{"compound": "bare Ir(111) surface", "system": "surface Ir atom (bonded to 9 Ir, and to Ta of the adsorbate; 0.1 Å above the adsorbate-free surface's top heavy atom; one of 2 alike) beside the adsorbed product of the step Ta(NMe2)5 → Ta(NMe2)4* + NMe2*, coverage 0.98 per nm²", "method": "PBEsol ΔSCF on r²SCAN+rVV10 geometries", "remark": "its lab check passed, but had no case like this; the product may have lower forms", "binding energy of the Ir 4f7/2 photoemission line (zero at the Fermi level, calibrated using one measured line) [eV]": 60.29, "Ir 4f7/2 binding energy shift relative to the substrate peak [eV]": -0.52}